PET-OMat-S (machine-learned potential) gives KAgSnCl₆ in P312 a formation energy of -1.3 eV/atom.

GGA-PBEsol gives InTl2 in I4/mmm a density of 10.53 g/cm³, a mean distance to the nearest neighbour of 3.346 Å, a lattice constant a of 3.346 Å, a lattice constant c of 14.75 Å and a mean distance from the Tl site to its 13 nearest neighbours of 3.510 Å.